First-principles data

| formula | symmetry | system | functional | remark | result | experiment |
|---|---|---|---|---|---|---|
| NaBiS2 (sodium bismuth sulfide) | No. 166 | - | DFT (LDA) | - | formation energy -0.8 eV per atom | - |
| CrMnO4 (chromium manganese oxide) | No. 65 | - | DFT (PBEsol) | - | N(E) within ~0.4 eV of EF 0.395 states/eV per atom; spin polarization near EF -63.62 %; maximum atom-resolved spin moment 2.404 Bohr magnetons | - |
| Li2RhGa intermetallic | No. 216 | neutral gallium vacancy (VGa), calculated in a cell of 32 atoms | DFT (PBEsol) | - | avg. 1NN radial relaxation around the defect (+ outward, − inward) -0.141 angstrom; displacement d_max of the most displaced host atom 0.411 angstrom | - |
| Ga5As4Sb | No. 8 | tellurium dopant on an arsenic site (TeAs) (site 3 of 4), 1/12 substitution | DFT (PBEsol) | doubtful | substitution energy E_sub 0.8 eV | - |
| α-ZnCl2(110) | - | t_film = 6.2 Å | HSE06@PBE | - | theoretical energy gap 5.3 eV | - |
| WMoN2 (tungsten molybdenum nitride) | No. 187 | (11-20) slab, t_film = 4.3 Å | DFT (PBE) | - | N(E) within ~0.2 eV of EF 0.624 states/eV per atom | - |
| Ru3Ga4 intermetallic | No. 12 | (001) slab, t_film = 9.6 Å | DFT (PBEsol) | - | average nearest-neighbour interatomic distance 2.470 angstrom; extent of the slab's atomic coordinates along the surface normal 7.885 angstrom; minimum nearest-neighbour distance 2.424 angstrom | - |
| ZnCdSeTe(11-20) | No. 160 | t_film = 6.6 Å | DFT (PBE) | - | EA 4.0 eV | - |
| dhcp K | P63/mmc | (10-10) surface, 8.2 Å film | DFT (PBE) | - | surface energy 0.1 J/m^2 | K (bcc, Im-3m): mean surface energy = 0.149 J/m² |
| BiSbTe3 | - | neutral bismuth vacancy (VBi) in a sheet, calculated in a cell of 20 atoms | DFT (PBEsol) | doubtful: the cell, or its vacuum, may be too small for this result | work function Φ 4.6 eV | - |
| MgSn4Se3Te2 | Cm | - | SevenNet-0 (machine-learned potential) | - | formation energy -0.5 eV per atom | - |
| Ga2SiTe(11-20) | No. 156 | t_film = 6.2 Å | HSE06+D3(BJ) | - | theoretical Eg^dir 1.370 eV | - |
| Pb2SnS2Te | P3m1 | - | PET-MAD-S 1.6 (machine-learned potential) | - | second-order elastic constant C44 38.26 GPa; Poisson's ratio νH in the Hill approximation 0.292; polycrystalline longitudinal elastic wave velocity vl 3.400 km s⁻¹; vt (polycrystal) 1.844 km s⁻¹; Debye temperature (elastic) 200.2 K | - |
| zinc-blende InP(110) | No. 216 | t_film = 6.3 Å | PET-OMAD-S (machine-learned potential) | - | surface energy 0.7 J/m^2 | surface energy = 0.86 J/m² (single crystal, (110) face, indentation bend fracture) |
| ZnBeSTe(010) | No. 8 | t_film = 9.7 Å | HSE06@PBE | - | theoretical energy gap 2.8 eV | - |
| β-Si3N4 | P63/m | neutral N vacancy (site 1 of 2), 28-atom cell | optB88-vdW | - | theoretical largest Eg near the Fermi energy 2.398 eV; theoretical gap between the highest occupied and lowest unoccupied levels 0.000 eV | undoped Si3N4 (amorphous): band gap = 5.0 eV (stoichiometric) |